Calculated properties

trigonal BiGa₆P₂Sb₃ (P3m1, no. 156) by rMGGAC -> reflectance (589 nm) 33.23 %, refractive index n (λ = 589 nm) 3.703, extinction coefficient at 589 nm 0.254, refractive index n (λ = 193 nm) 1.193, extinction coefficient at 193 nm 2.584
cubic CdCu₄Ti (F-43m, no. 216) by HSE06 -> N(E) within ~0.2 eV of EF 0.216 states/eV per atom, Voigt–Reuss–Hill shear modulus 56.70 GPa, Hill Young's modulus EH 147.7 GPa, elastic tensor component C11 190.6 GPa, elastic tensor component C12 91.93 GPa, elastic tensor component C44 62.21 GPa